Within HSE06, the (100) surface plane of Cs₂CuAuI₆ in I4/mmm, No. 139 (8.1 Å film) is found to have a computed Eg (direct) of 1.886 eV. The (001) surface of YMoN3 in C2/c (8.6 Å film) was studied in HISS+SOC, where its computed Eg (direct) equals 2.773 eV. Within HSE12s, a sheet of PbCN2 in Pnma (1 layer) is found to have a computed Eg (direct) of 3.203 eV. Within r2SCAN, LaYO₄ in Cm, No. 8 is found to have a computed Eg (direct) of 4.362 eV. Within LDA, the (101̄0) surface plane of Sr₂MgS₃ in P3̄m1, No. 164 (3.5 Å film) is found to have a computed Eg (direct) of 1.030 eV. The (110) surface plane of Ta₂SnO₆ in C2/m, No. 12 (10.6 Å film) was studied in HISS, where its computed Eg (direct) equals 4.205 eV. The (100) surface of Fr2SnI4 in I4/mmm (9.2 Å film) was studied in HSE06, where its computed Eg (direct) equals 1.794 eV. Within PBEsol, the (110) surface plane of Ca₂CdSb₂ in Pnma, No. 62 (7.7 Å film) is found to have a computed Eg (direct) of 0.287 eV.